Crystal, Space group, System, Theory, Remark, Result
(1 1 0) Cr3CAs surface, "Cmcm, no. 63", 11.2 Å thick film, DFT (r2SCAN), not the ground state; doubtful, magnetic moment 1.0 Bohr magnetons per atom
RhPt3Cu12, "P4/mmm, no. 123", -, hybrid DFT (HSE06), -, formation energy from the elements -0.1 eV per atom
GeP (germanium phosphide), "P-3m1, no. 164", "2D sheet, 2 layers thick", MACE-MPA-0+D3(BJ) (machine-learned potential), -, cleavage energy 0.6 J m-2
Mg2YPd3, "P4/mmm, no. 123", "neutral interstitial O (O_i), 24-atom host supercell", DFT (r2SCAN), -, density of states N(E) averaged over approximately EF ± 0.4 eV 0.359 states/eV per atom
W3VS7Se, "P3m1, no. 156", "neutral S vacancy (Vac_S) (site 6 of 7), 36-atom simulation cell, with respect to the elemental phases", HSE06+D3(BJ), doubtful: it includes the strain energy of another functional's geometry, ΔEf 4.0 eV
Y2RuNi, "P4/mmm, no. 123", -, SevenNet-0 (machine-learned potential), -, cell volume per atom 20 Å³/atom
Sr3MoO6, "R-3, no. 148", "neutral O vacancy (V_O) (site 1 of 2), 40-atom simulation cell, with respect to the elemental phases", DFT-PBEsol, -, ΔEf 5.5 eV
Al2MoO6, "P4_2/mnm, no. 136", -, hybrid DFT (HSE06), -, cell volume per atom 10 Å³/atom
Co3Ni3Cu, "P6_3/m, no. 176", "neutral Ni-on-Cu antisite defect (Ni_Cu), 28-atom simulation cell, with respect to the elemental phases", DFT (r2SCAN), -, ΔEf -0.5 eV
ordered CdSe0.5Te0.5, "I-42d, no. 122", -, SevenNet-l3i5 (machine-learned potential), -, cell volume per atom 33 Å³/atom
Li3Ba2TaN4, C2/c, "(001) surface, 14.4 Å film", hybrid DFT (HSE06), -, nearest-neighbor distance averaged over all atoms 2.105 Å; film thickness measured between the outermost atomic centers 13.16 Å; shortest interatomic distance 1.853 Å
(0 1 0) Y6SiTe3S2 surface, "C2/m, no. 12", 12.2 Å thick film, DFT (r2SCAN), -, nearest-neighbor distance averaged over all atoms 2.832 Å; film thickness measured between the outermost atomic centers 10.85 Å; shortest interatomic distance 2.702 Å